Calculated properties

rhombohedral In2Mo15Se19 (indium molybdenum selenide) (R-3c, no. 167) by r2SCAN => reflectance at 450 nm 40 %, reflectance at 550 nm 41 %, reflectance at 633 nm 39 %, reflectance at 650 nm 39 %
rhombohedral MgHfZn17 intermetallic (R3m, no. 160) by r2SCAN => reflectance at 450 nm 69 %, reflectance at 550 nm 67 %, reflectance at 633 nm 64 %, reflectance at 650 nm 63 %
SbTe3 (Pmmm) by r2SCAN+rVV10 => reflectance at 450 nm 89 %, reflectance at 550 nm 90 %, reflectance at 633 nm 89 %, reflectance at 650 nm 89 %
Mg2Ir3PtSn4 (P-4m2) by r2SCAN => reflectance at 450 nm 54 %, reflectance at 550 nm 57 %, reflectance at 633 nm 56 %, reflectance at 650 nm 56 %
tetragonal NbAg4Zn5 intermetallic (P4/mmm, no. 123) by r2SCAN => reflectance at 450 nm 59 %, reflectance at 550 nm 63 %, reflectance at 633 nm 60 %, reflectance at 650 nm 62 %
tetragonal Pr5B2C5 (P4/ncc, no. 130) by r2SCAN => reflectance at 450 nm 30 %, reflectance at 550 nm 31 %, reflectance at 633 nm 33 %, reflectance at 650 nm 34 %
orthorhombic NbCo intermetallic (Pnma, no. 62) by r2SCAN => reflectance at 450 nm 59 %, reflectance at 550 nm 59 %, reflectance at 633 nm 62 %, reflectance at 650 nm 61 %
orthorhombic CaRh5As2 (calcium rhodium arsenide) (Immm, no. 71) by r2SCAN => reflectance at 450 nm 53 %, reflectance at 550 nm 57 %, reflectance at 633 nm 59 %, reflectance at 650 nm 60 %